DFT results

Rb2Bi(IO3)5 (Aem2) was studied in HSE06, where its calculated direct gap Eg^dir equals 4.31 eV, its calculated band gap with SOC equals 3.93 eV and its calculated minimum direct band gap with spin-orbit coupling equals 3.95 eV.

Within r²SCAN+rVV10, triclinic C₇H₁₇NO₇S (P1̄) is found to have an average QTAIM charge of C of 0.36 e, an average QTAIM charge of H of 0.25 e, an average QTAIM charge of O of -1.29 e, an average QTAIM charge of N of -1.12 e and an average QTAIM charge of S of 3.33 e.

MnPt5 (C2/m) was studied in r²SCAN, where its formation enthalpy equals -0.3 eV/atom.

Within r²SCAN, hexagonal PuRb₂Si₃O₉ (P6₃/m) is found to have a magnetic moment per atom of 0.3 Bohr magnetons per atom.